InV2O6 in C2/m by HSE06 → computed least direct gap 2.51 eV, density 5.02 g/cm³, energy above competing phases 53 meV/atom
MnRu3Ge8 in P4/mmm by r2SCAN → volume 16.2 Å³ per atom
Mg2CdTeSe2 in Cmc21 by HSEsol → magnetic moment 0.00 μB per atom
Er3Fe2Si3 in Cmcm by PBEsol → formation energy -0.75 eV per atom
ThMn2Ge2 in I4/mmm by r2SCAN → formation energy -0.60 eV per atom
RbSbO2 in C2/c by r2SCAN → bulk modulus 27 GPa
ZrTi2Bi in Cmcm by r2SCAN → density 7.86 g/cm³, energy above competing phases -47 meV/atom, cohesive energy 4.65 eV/atom, states at Fermi level 0.53 per eV per atom
K3AlSb2 in Ibam by r2SCAN → bulk modulus 16 GPa
Na2NiVF7 in Imma by r2SCAN+U → largest atomic moment 1.74 μB, magnetisation 0.00 T, lead of parallel spins over the best other order -12 meV per magnetic atom
Zr2CuGe4 in Cmcm, (170)-oriented surface by r2SCAN → work function 4.31 eV
CsTa(PO4)2 in C2/m by r2SCAN+rVV10 → magnetic moment 0.00 μB per atom
BaCa2Ti2H14 in I4/mmm by derived from the RPA on formation and cohesion (on r2SCAN's orbitals) → formation energy per H atom by the RPA -0.691 eV
TaV5C4 in C2/m, (11-1)-oriented surface by r2SCAN → surface energy 2.61 J/m²
Mg4ZnSe5 in R3m by HSE06+D3 → computed least direct gap 3.16 eV, density 3.76 g/cm³, energy above competing phases 82 meV/atom
Co21In2B6 in Fm-3m by r2SCAN → density 8.70 g/cm³, energy above competing phases 60 meV/atom, cohesive energy 4.93 eV/atom, states at Fermi level 0.85 per eV per atom
aeschynite-type YCrWO6 by r2SCAN → shear modulus 99 GPa, Young's modulus 251 GPa
K2GeTeO6 in Imma by r2SCAN → magnetic moment 0.00 μB per atom
KLa2CuSe4 in Cmcm by r2SCAN+rVV10 → density 5.10 g/cm³, energy above competing phases 7 meV/atom, cohesive energy 4.86 eV/atom
Al5P3Se3 in Pmm2 by diffusion Monte Carlo on cohesion (with LDA's fixed nodes, against r2SCAN+rVV10) → correction by diffusion Monte Carlo to the cohesive energy -0.14 eV per atom
BaBe2N2 in I4/mcm by diffusion Monte Carlo on cohesion (with LDA's fixed nodes, against r2SCAN) → correction by diffusion Monte Carlo to the cohesive energy -0.22 eV per atom
Sr2NiMoO6 in I4/m, (001)-oriented surface by r2SCAN+U → surface energy 1.25 J/m²
MgBeSe2 in Pna2_1 by r2SCAN → magnetic moment 0.00 μB per atom
InGeSe3 in P-31m by r2SCAN+rVV10 → bulk modulus 32 GPa
Ti6C3O2 in C2/m, (131)-oriented surface by r2SCAN → surface energy 1.79 J/m²
Zr2Al3C4 in P6_3/mmc by r2SCAN → density 4.79 g/cm³, energy above competing phases -8 meV/atom, cohesive energy 6.45 eV/atom, states at Fermi level 0.10 per eV per atom; vs expt.: Zr2Al3C4 (P63mc): density = 4.73 g/cm³ (ceramic)
InVO4-I by r2SCAN → density 4.60 g/cm³, energy above competing phases 24 meV/atom, cohesive energy 5.31 eV/atom; vs expt.: InVO4 (phase not stated): density = 4.61 g/cm³ (crystalline phase)
ZrTi2S in Cmc2_1 by r2SCAN → magnetic moment 0.00 μB per atom
AlTa7N8 in Fm-3m by r2SCAN → computed band gap 0.00 eV
NaCaYCdF8 in I-4m2, (112)-oriented surface by r2SCAN → surface energy 0.47 J/m²
AuScO2 in P6_3/mmc by the RPA on the volume (on r2SCAN's orbitals) → volume by the RPA 13.86 Å³ per atom
V5P2N in Pbam by r2SCAN → shear modulus 126 GPa, Young's modulus 322 GPa
MnCo in P4/mmm by r2SCAN (remark: the magnetic order is undecided) → magnetic moment 0.47 μB per atom